Calculated properties

According to r2SCAN on HSE06 geometries, the P_Si-Sc_Si complex in 4H-SiC (4H polytype, charge +1, spin 1/2, on the quasi-cubic site of Si and the quasi-cubic site of Si, about C1 symmetry, nucleus: Si with 4 C at 1.86 to 1.88 Å, 1.86 Å from the atom with the most spin) has a Voronoi atomic spin population ρ of -0.002 electrons.
According to HSE06, the Ca_Hf-N_O complex in m-HfO2 (charge -2, spin 1/2, on the O site with 4 Hf at a mean 2.20 Å, about C1 symmetry, nucleus: Hf with 6 O at 2.08 to 2.24 Å and 1 N at 2.19 Å, 2.19 Å from the atom with the most spin) has a Voronoi atomic spin population ρ of -0.007 electrons, a spin-up minus spin-down s occupation in the atom's PAW sphere of -0.001 electrons, a p-orbital spin population in the atom's PAW sphere of -0.001 electrons and an integrated d spin density inside the atomic PAW sphere of -0.008 electrons.
At the DD-PBE0 on HSE06 geometries level, C on O's site next to Sn on Ga's site in beta-Ga2O3 (C2/m) (charge 0, spin 1/2, on the Ga site with 6 O at a mean 2.00 Å and the O site with 3 Ga at a mean 1.87 Å, about Cs symmetry, nucleus: Sn with 1 C at 2.01 Å and 5 O at 2.05 to 2.18 Å, part of the defect, 2.01 Å from the atom with the most spin) (remark: this charge is never the stable one) shows a Voronoi atomic spin population ρ of 0.008 electrons.
At the r2SCAN on HSE06 geometries level, W on Ge's site in diamond-cubic Ge (Fd-3m) (at the measured lattice, charge 0, spin 1, about Td symmetry, nucleus: Ge with 3 Ge at 2.45 Å and 1 W at 2.48 Å, 2.48 Å from the atom with the most spin, mean of 4 alike) shows a Voronoi atomic spin population ρ of 0.007 electrons.
According to PBEsol on HSE06 geometries, the Ge_La-N_O complex in A-type La2O3 (charge +3, spin 1/2, on the O site with 4 La at a mean 2.39 Å, about C1 symmetry, nucleus: La with 6 O at 2.29 to 2.76 Å and 1 N at 2.71 Å, 2.71 Å from the atom with the most spin) has a Voronoi atomic spin population ρ of 0.006 electrons.
At the PBEsol on HSE06 geometries level, Al on Zr's site next to Ta on Zr's site in monoclinic ZrO2 (P21/c) (charge +1, spin 1/2, about C1 symmetry, nucleus: Ta with 7 O at 1.95 to 2.26 Å, part of the defect, 4.04 Å from the atom with the most spin) (remark: a lower, rearranged state exists) shows a Voronoi atomic spin population ρ of -0.001 electrons.
According to DD-PBE0 on HSE06 geometries, Au on Si's site next to interstitial Mn in diamond cubic Si (Fd-3m) (charge 0, spin 2, about Cs symmetry, nucleus: Si with 3 Si at 2.33 to 2.38 Å, 1 Au at 2.47 Å and 1 Mn at 2.73 Å, 2.73 Å from the atom with the most spin, mean of 2 alike) (remark: sensitive to the k-mesh) has a Voronoi atomic spin population ρ of -0.076 electrons.
According to r2SCAN on HSE06 geometries, Si on Al's site next to interstitial N in wurtzite AlN (P63mc) (charge -1, spin 1/2, about C1 symmetry, nucleus: Si with 4 N at 1.71 to 1.85 Å, part of the defect and with the most spin) (remark: this charge is never the stable one) has a Voronoi atomic spin population ρ of 0.315 electrons.
According to PBEsol on HSE06 geometries, the Ag_Si defect in β-Si3N4 (charge +1, spin 2, about Cs symmetry, nucleus: Si with 4 N at 1.71 to 1.74 Å, 4.14 Å from the atom with the most spin, mean of 2 alike) (remark: the ground state is unsure) has a Voronoi atomic spin population ρ of 0.009 electrons.
At the DD-PBE0 on HSE06 geometries level, the O_As-Si_Ga complex in zinc-blende GaAs (charge -1, spin 1/2, about Cs symmetry, nucleus: Ga with 4 As at 2.44 to 2.46 Å, 4.37 Å from the atom with the most spin, mean of 2 alike) (remark: this charge is never the stable one) shows a Voronoi atomic spin population ρ of 0.014 electrons.
At the PBEsol on HSE06 geometries level, the B_Mg-Ti_Mg complex in periclase (MgO) (charge -1, spin 1, about Cs symmetry, nucleus: Ti with 6 O at 2.08 to 2.28 Å and 1 B at 2.17 Å, part of the defect and with the most spin) shows a Voronoi atomic spin population ρ of 1.127 electrons.
At the HSE06 level, the Cr_B defect in c-BN (charge +1, spin 1, about Td symmetry, nucleus: Cr with 4 N at 1.77 Å, part of the defect and with the most spin) shows a Voronoi atomic spin population ρ of 1.970 electrons, a spin-up minus spin-down s occupation in the atom's PAW sphere of 0.018 electrons, a p-orbital spin population in the atom's PAW sphere of -0.005 electrons and an integrated d spin density inside the atomic PAW sphere of 1.983 electrons.